DFT results

Co3Ni2Si5 in P4/mmm; DFT (PBEsol); formation energy -0.47 eV per atom
Ag1 Cd1 S4 Tl1 Zn1 in Ama2; DFT (PBEsol); formation energy -0.41 eV per atom
Cu5S in C2/m; r2SCAN meta-GGA; formation energy 0.08 eV per atom
Bi1 Sc1 Zn1 in P4/nmm; WC (remark: doubtful: it includes the strain energy of another functional's geometry); formation energy -0.35 eV per atom
PrPd2In in Fm-3m; SevenNet-l3i5 (machine-learned potential); formation energy -0.72 eV per atom
Co1 Fe1 I1 P1 in Pmm2; r2SCAN meta-GGA (remark: doubtful: it includes the strain energy of another functional's geometry); formation energy 0.13 eV per atom
As3 Cd2 K1 Mg2 in R3̄m; MACE-MPA-0 (machine-learned potential); formation energy -0.43 eV per atom
Nb5Bi in Cmmm; PET-OMat-S (machine-learned potential); formation energy 0.08 eV per atom
α-quartz silicon dioxide in P3₁21; MACE-MPA-0 (machine-learned potential); formation energy -2.97 eV per atom; vs experiment: formation enthalpy = -910.7 kJ/mol, or -3.146 eV/atom (alpha quartz, single crystal, 298.15 K)
Ge1 S1 Se1 Sn1 in Pmmn; HSE06 hybrid DFT (remark: doubtful: it includes the strain energy of another functional's geometry); formation energy -0.22 eV per atom
Cu3Ni in P63/mmc; MACE-MPA-0 (machine-learned potential); formation energy 0.02 eV per atom
Sc2Co3Si in P63/mmc; r2SCAN meta-GGA; formation energy -0.50 eV per atom
C1 Cd1 Hf2 in Cmcm; r2SCAN meta-GGA; formation energy -0.70 eV per atom
tetragonal yttrium niobate in I4₁/a; r2SCAN meta-GGA; formation energy -3.52 eV per atom
FeVO4 in Cmmm; DFT (PBEsol) (remark: doubtful); formation energy -1.92 eV per atom; vs experiment: FeVO4 (P-1): formation enthalpy = -277.72 kcal/mol (298 K)
Li2Ge4O9 in Pca21; SevenNet-0 (machine-learned potential); formation energy -1.81 eV per atom